DFT results

Compound, Symmetry, Functional, Remark, Formation energy [eV per atom]
CaB2S4, "I4/m, tetragonal", RPA@r²SCAN, -, -1.10
VMo3S3Se5, "P3m1, trigonal", r²SCAN+D3(BJ), doubtful: it includes the strain energy of another functional's geometry, -0.88
Al8Ti, "I4/mmm, tetragonal", HSE06, -, -0.10
GaAl2Zn3Au3Ti3, "P-1, triclinic", r²SCAN+SOC, doubtful: it includes the strain energy of another functional's geometry, -0.42
TmKS2, "R-3m, rhombohedral", PBEsol, -, -1.73
stannite copper cadmium germanium selenide, "I-42m, tetragonal", vdW-DF2, -, -0.36
W4MoNbCN5, "Pm, monoclinic", PBEsol, -, -0.51
Sr3GeO5, "P-43m, cubic", r2SCAN, -, -2.76
Ta3Mn2Pd, P4/mmm, r2SCAN, doubtful: it includes the strain energy of another functional's geometry, -0.11
Nb7Si, I4/mmm, vdW-DF-cx, doubtful: it includes the strain energy of another functional's geometry, -0.10
CuSiSbS, "R3m, rhombohedral", r2SCAN, -, -0.21
CuCo3W2, "R-3m, rhombohedral", HSE06, -, 0.15
ZrCdCu2Te4, "Aem2, orthorhombic", r2SCAN, -, -0.38
Ag2SiTe3, Imm2, PET-MAD-S 1.6 (machine-learned potential), -, -0.09
Sn3GaMg4Ba2, "P-4m2, tetragonal", LDA, doubtful: it includes the strain energy of another functional's geometry, -0.49
Mn3Cd11, C2/m, SevenNet-l3i5 (machine-learned potential), -, 0.11